First-principles data

| formula | system | method | remark | core-level C 1s binding energy (from the vacuum level of the adsorbate-free surface, calibrated to one measured line) [eV] |
|---|---|---|---|---|
| clean m-HfO2(-111) | C atom (bonded to 2 H and 2 C) of intact adsorbed EtCOOH, coverage 0.76 × 10¹⁴ cm⁻² | PBEsol ΔSCF on r2SCAN+rVV10 geometries | its lab check passed, but had no case like this; at best metastable, as a reacted form is lower; a bond of the surface opens | 290.09 |
| am-SiO2 with a surface F concentration of 4.1 at./nm² | C atom (bonded to 3 H and C; one of 3 alike) of intact adsorbed (3-aminopropyl)triethoxysilane, coverage 0.69 × 10¹⁴ cm⁻² | r2SCAN ΔSCF on r2SCAN+rVV10 geometries | its lab check passed, but had no case like this; one small patch, and a learned potential made the glass; the surface is metastable, as it has a lower form | 290.95 |